First-principles data

| Formula | Symmetry | Theory | Result |
|---|---|---|---|
| Cs<sub>3</sub>Er<sub>2</sub>I<sub>9</sub> (cesium erbium iodide) | P6<sub>3</sub>/mmc | r2SCAN+rVV10 | electron effective mass in the ab plane 0.80 m₀; electron effective mass along c 0.91 m₀ |
| Cs<sub>2</sub>PbPuSe<sub>4</sub> (cesium lead plutonium selenide) | P2/m | r2SCAN+rVV10 | m<sub>e</sub>* along b 3.4 m₀; effective electron mass m*<sub>e</sub> (∥ [10−1]) 7.1 m₀ |
| VO<sub>2</sub> (vanadium oxide) | I4/m | r2SCAN+U | electron effective mass in the ab plane 14 m₀; electron effective mass along c 1.5 m₀ |
| CdBO<sub>2</sub>(OH) | P2<sub>1</sub>/c | r²SCAN | electron effective mass at 10° from the a axis 0.43 m₀; m<sub>e</sub>* along b 0.45 m₀; electron effective mass m<sub>e</sub>* at 10° from the (001) normal 0.48 m₀ |
| Cs<sub>4</sub>AgAuP<sub>2</sub> (cesium silver gold phosphide) | C2/m | r2SCAN+rVV10 | conduction-band effective mass at 15° from [101] 0.32 m₀; conduction-band effective mass at 24° from the c axis 0.36 m₀; m<sub>e</sub>* along b 0.52 m₀ |
| C<sub>16</sub>H<sub>12</sub>B<sub>2</sub>Mn<sub>2</sub>O<sub>6</sub> | P2<sub>1</sub>/c | r2SCAN+rVV10 | m<sub>e</sub>* along b 11 m₀; electron effective mass perpendicular to the ab plane 12 m₀; electron effective mass along a 25 m₀ |
| C<sub>11</sub>H<sub>9</sub>NO<sub>4</sub> | P2<sub>1</sub> | r2SCAN+rVV10 | electron effective mass at 2° from the a axis 9.2 m₀; m<sub>e</sub>* along b 13 m₀; electron effective mass m<sub>e</sub>* at 2° from the (001) normal 27 m₀ |
| RbKCo<sub>2</sub>Br<sub>8</sub> (rubidium potassium cobalt bromide) | P1 | r2SCAN+U+rVV10 | m<sub>e</sub>* at 8° from b 12 m₀; conduction-band effective mass at 12° from the c axis 45 m₀ |
| PbO (lead oxide) | Pnma | r2SCAN+rVV10 | electron effective mass along c 0.22 m₀; m<sub>e</sub>* along b 0.35 m₀; electron effective mass along a 0.48 m₀ |
| K3La2NdTe6 | C2/m | r2SCAN+rVV10 | m<sub>e</sub>* along b 0.50 m₀; electron effective mass along a 0.50 m₀; electron effective mass perpendicular to the ab plane 0.68 m₀ |
| Tl<sub>4</sub>GeSiS<sub>6</sub> | P1 | r2SCAN+rVV10 | conduction-band effective mass at 14° from [01−1] 0.29 m₀; conduction-band effective mass at 4° from [1−1−1] 0.62 m₀; electron effective mass at 5° from the a axis 1.2 m₀ |
| C<sub>18</sub>H<sub>10</sub>F<sub>6</sub> | P-1 | r2SCAN+rVV10 | conduction-band effective mass at 18° from [1−1−1] 0.23 m₀; m<sub>e</sub>* at 15° from b 4.3 m₀; conduction-band effective mass at 8° from [101] 26 m₀ |
| Ce<sub>2</sub>SnAt<sub>2</sub> | R-3m | r2SCAN+rVV10 | electron effective mass in the ab plane 0.37 m₀ |
| CeSc(BO3)2 | R-3 | r2SCAN+U | electron effective mass in the ab plane 18 m₀; electron effective mass along c 8.2 m₀ |
| BaBiAtO6 | P312 | r²SCAN | electron effective mass in the ab plane 3.5 m₀; electron effective mass along c 1.5 m₀ |
| Rb2AcReN4 | Pmn21 | r²SCAN | electron effective mass along a 0.93 m₀; electron effective mass along c 0.97 m₀; m<sub>e</sub>* along b 4.9 m₀ |